Computed values

Calculations on KBaPb₂Hf₂TiTaS₁₂ (No. 2) with Meep, on r²SCAN with the gap of HSE06 yield an extinction ratio of the wire grid at 248 nm of 53.0 dB and a wire grid polarizer transmission (248 nm) of 41 %.

With Meep, on r²SCAN+rVV10, we obtain for Ir₄Bi₃Sb₂S₃ (No. 146) an extinction ratio of the wire grid at 248 nm of 34.5 dB and a wire grid polarizer transmission (248 nm) of 46 %.

With Meep, on r²SCAN with the gap of HSE06, we obtain for Pt2ThSe4 (P42/mmc) an extinction ratio of the wire grid at 248 nm of 39.0 dB and a wire grid polarizer transmission (248 nm) of 43 %.

With Meep, on r²SCAN+rVV10, we obtain for intermetallic LuPt₂CdBi₂ (No. 122) an extinction ratio of the wire grid at 248 nm of 30.5 dB and a wire grid polarizer transmission (248 nm) of 44 %.

With Meep, on r²SCAN with the gap of HSE06, we obtain for NpO₃ (neptunium oxide) (No. 167) an extinction ratio of the wire grid at 248 nm of 20.5 dB and a wire grid polarizer transmission (248 nm) of 48 %.

With Meep, on r²SCAN, we obtain for Ca₃Y₃Bi₂Te₄ (calcium yttrium bismuth telluride) (No. 164) an extinction ratio of the wire grid at 248 nm of 35.8 dB and a wire grid polarizer transmission (248 nm) of 43 %.

With Meep, on r²SCAN with the gap of G0W0@r²SCAN, we obtain for romarchite (SnO) (gap: G0W0, wavelength: 248, period: 100, width: 30, height: 150) an extinction ratio of the wire grid at 248 nm of 42.7 dB and a wire grid polarizer transmission (248 nm) of 43 %.

Calculations on CsRbMgCd₂Te₄ (No. 46) (gap: G0W0, wavelength: 248, period: 100, width: 30, height: 150) with Meep, on r²SCAN+rVV10 with the gap of G0W0@r²SCAN yield an extinction ratio of the wire grid at 248 nm of 34.0 dB and a wire grid polarizer transmission (248 nm) of 41 %.